Computed values

r²SCAN+U gives Bi2InCrO6 (space group P21/c) a hole eff. mass (5° from ab-plane normal) of 1.6 m_0, an effective mass of holes in the b direction of 2.9 m_0 and an effective mass of holes at 5° to the a-axis of 4.2 m_0.

r²SCAN+rVV10 gives ErK2SbTe4 (space group No. 10) a hole mass along the a-axis of 0.46 m_0, an effective mass of holes in the b direction of 1.0 m_0 and a mh* (⊥ ab plane) of 10 m_0.

r²SCAN+rVV10 gives barium manganese sulfide (BaMnS2) (space group No. 129) an ab-plane hole mass of 0.49 m_0 and a hole effective mass along the c axis of 38 m_0.

DFT-r2SCAN gives barium magnesium ruthenium oxide (Ba3MgRu2O9) (space group No. 164) an ab-plane hole mass of 2.9 m_0 and a hole effective mass along the c axis of 3.2 m_0.

r²SCAN+rVV10 predicts that Nb4H3S8 (space group P-6m2) has an ab-plane hole mass of 3.3 m_0.

r²SCAN+rVV10 gives C6H5AgN2O2S (space group No. 14) a hole effective mass mh* at 8° from [001] of 2.5 m_0, an effective mass of holes in the b direction of 7.7 m_0 and a mh at 8° to the (100) plane normal of 8.6 m_0.

DFT-r2SCAN predicts that strontium rhodium tantalum oxide (Sr4RhTaO8) (space group No. 65) has a hole mass along the a-axis of 1.4 m_0, a hole effective mass along the c axis of 1.4 m_0 and an effective mass of holes in the b direction of 17 m_0.

r²SCAN+rVV10 predicts that ordered BaI0.5Cl1.5 (space group No. 115) has an ab-plane hole mass of 0.85 m_0 and a hole effective mass along the c axis of 30 m_0.

DFT-r2SCAN gives RaSr2F6 (space group I4/mmm) an ab-plane hole mass of 4.0 m_0 and a hole effective mass along the c axis of 9.2 m_0.

r²SCAN+rVV10 gives C18H14F4N2O2 (space group No. 2) an effective mass of holes in the b direction of 5.1 m_0.

DFT-r2SCAN predicts that scheelite-type AgO4Re has an ab-plane hole mass of 2.5 m_0 and a hole effective mass along the c axis of 49 m_0.

r²SCAN+rVV10 predicts that cesium actinium manganese telluride (CsAcMnTe3) (space group No. 11) has an effective mass of holes in the b direction of 0.34 m_0 and a hole mass along the a-axis of 4.0 m_0.

DFT-r2SCAN gives Ca4Nb2O9 (space group P21/c) an effective mass of holes at 8° to the a-axis of 5.5 m_0, an effective mass of holes in the b direction of 11 m_0 and a hole eff. mass (8° from ab-plane normal) of 17 m_0.

r²SCAN+rVV10 predicts that FrAuH2 (space group R-3m) has an ab-plane hole mass of 1.1 m_0 and a hole effective mass along the c axis of 3.6 m_0.

r²SCAN+rVV10 gives GeLaS4Tl (space group No. 11) an effective mass of holes in the b direction of 0.33 m_0, a hole mass along the a-axis of 3.2 m_0 and a mh* (⊥ ab plane) of 20 m_0.

r²SCAN+rVV10 gives barium arsenide (BaAs) (space group No. 12) an effective mass of holes in the b direction of 0.14 m_0, a hole effective mass mh* at 20° from [001] of 0.38 m_0 and a mh at 20° to the (100) plane normal of 1.0 m_0.

r²SCAN+rVV10 predicts that strontium telluride (SrTe) (space group No. 194) has an ab-plane hole mass of 0.55 m_0 and a hole effective mass along the c axis of 0.74 m_0.

r²SCAN+rVV10 gives AsIn3SSe2 (space group No. 31) a hole mass along the a-axis of 0.40 m_0 and a hole effective mass along the c axis of 2.7 m_0.

r²SCAN+rVV10 gives rubidium indium actinium chloride (RbIn2AcCl6) (space group No. 146) an ab-plane hole mass of 3.2 m_0 and a hole effective mass along the c axis of 4.8 m_0.

r²SCAN+rVV10 predicts that C9H14N3O10S3Sm (space group No. 2) has a hole effective mass along a direction 20° from [110] of 3.5 m_0 and an effective mass of holes at 20° to the a-axis of 18 m_0.

r²SCAN+rVV10 predicts that H2I4LaY (space group No. 187) has an ab-plane hole mass of 1.6 m_0 and a hole effective mass along the c axis of 46 m_0.

DFT-r2SCAN gives lithium platinum scandium oxide (Li3PtSc3O8) (space group No. 166) an ab-plane hole mass of 2.6 m_0 and a hole effective mass along the c axis of 12 m_0.

r²SCAN+rVV10 predicts that AmI2O8 (space group No. 14) has an effective mass of holes at 7° to the a-axis of 5.4 m_0, an effective mass of holes in the b direction of 9.5 m_0 and a hole eff. mass (7° from ab-plane normal) of 12 m_0.

DFT-r2SCAN predicts that bismuth zirconium tantalum oxide (BiZrTaO6) (space group No. 163) has an ab-plane hole mass of 0.58 m_0 and a hole effective mass along the c axis of 0.63 m_0.